{"formula": "SrCuGa₂Al(1 0 0) surface", "sg": "I4̄m2, #119", "case": "4.2 Å film", "xc": "r2SCAN", "γ_surf [J/m^2]": 1.00}
{"formula": "BaAuO2", "sg": "C2/m", "case": "(110) surface, 14.7 Å film", "xc": "PBEsol+D3(BJ)", "remark": "doubtful: it includes the strain energy of another functional's geometry", "γ_surf [J/m^2]": 1.40}
{"formula": "PtNi₅(101̄0) surface", "sg": "P3̄m1, #164", "case": "6.6 Å film", "xc": "r2SCAN", "γ_surf [J/m^2]": 2.17}
{"formula": "Pt₂Ag(0 0 1) surface", "sg": "P2₁/m, #11", "case": "8.3 Å film", "xc": "PBEsol", "γ_surf [J/m^2]": 1.73}
{"formula": "ZrTiO₄(1 1 0) surface", "sg": "I4₁md, #109", "case": "7.1 Å film", "xc": "rigid-ion Morse (force field)", "γ_surf [J/m^2]": 2.06}
{"formula": "La2PtSi2", "sg": "C2/m", "case": "(010) surface, 8.6 Å film", "xc": "HSE06", "remark": "doubtful: it includes the strain energy of another functional's geometry", "γ_surf [J/m^2]": 1.35}
{"formula": "Ge₂SnTe₄(1 1 0) surface", "sg": "C2/m, #12", "case": "3.9 Å film", "xc": "MS1", "remark": "doubtful: it includes the strain energy of another functional's geometry", "γ_surf [J/m^2]": 0.22}
{"formula": "DyAgTe₂(1 0 0) surface", "sg": "P4̄2₁m, #113", "case": "3.5 Å film", "xc": "PET-OMat-S (machine-learned potential)", "γ_surf [J/m^2]": 0.49}
{"formula": "DyCuAs₂(1 0 0) surface", "sg": "P4/nmm, #129", "case": "3.9 Å film", "xc": "PBEsol", "remark": "doubtful: the reference from which the result counts may be unsound", "γ_surf [J/m^2]": 1.06}
{"formula": "Mn₃Ru₂CoAs₃(0 1 0) surface", "sg": "Amm2, #38", "case": "5.5 Å film", "xc": "r2SCAN", "γ_surf [J/m^2]": 1.54}
{"formula": "Hg₂Zn₃Te₅(0 1 0) surface", "sg": "Cm, #8", "case": "6.6 Å film", "xc": "HSE06", "γ_surf [J/m^2]": 0.22}
{"formula": "V₈Ru(1 0 1) surface", "sg": "I4/mmm, #139", "case": "5.6 Å film", "xc": "r2SCAN+SOC", "remark": "doubtful: it includes the strain energy of another functional's geometry", "γ_surf [J/m^2]": 3.07}